crystal & case & method & remark & result \\
\hline
PSG with a cation fraction P/(P + Si) of 1/9 (model Si₃₂P₄O₇₄) & reaction P-O + NH3 → P-NH2 + H-O of one molecule with one P-O bond, at one 1.58 Å bond picked for a low product, with the attacked P bonded to 4 O, and the leaving O to 1 P and 1 Si at an angle of 147° to the bond, with the molecule beside it, before it reacts & r²SCAN+rVV10 & the glass is a bond-switching model; other bonds change too & net atomic charge on the attacked P (Bader) 3.78 e; net Bader charge on the departing O -1.60 e; Bader charge of the molecule-derived N -1.37 e; Bader effective charge of the H atom that undergoes transfer 0.45 e \\
BPSG dielectric containing three boron and two phosphorus atoms per 14 silicon atoms (represented by Si₂₈B₆P₄O₇₅) & reaction P=O + HF → P(F)-OH of one molecule with one P=O bond, at one 1.45 Å bond picked as typical, with the attacked P bonded to O at 1.45, O at 1.54, O at 1.57 and O at 1.60 Å, and the double bond's O to 1 P, with the molecule beside it, before it reacts & r²SCAN+rVV10 & the glass is a bond-switching model & net atomic charge on the attacked P (Bader) 3.77 e; net Bader charge on the double-bond oxygen -1.46 e; Bader charge of the molecule-derived F -0.79 e; Bader effective charge of the H atom that undergoes transfer 0.74 e \\